Calculated properties

| formula | system | method | remark | Hf 4f7/2 CLS relative to the substrate component [eV] |
|---|---|---|---|---|
| aminated monoclinic HfO2(001), with 3.8 bridging NH2 and 3.8 bridging OH per nm² | surface Hf atom (bonded to 5 O and N, and to O of the adsorbate; 1.2 Å below the adsorbate-free surface's top heavy atom) beside intact adsorbed HCOOH, coverage 0.95 per nm² | HSE06 ΔSCF on r2SCAN+rVV10 geometries | its lab check passed, but had no case like this; the surface is metastable, as it has a lower form; at best metastable, as a reacted form is lower; less sure for a transition metal in a compound | -0.08 |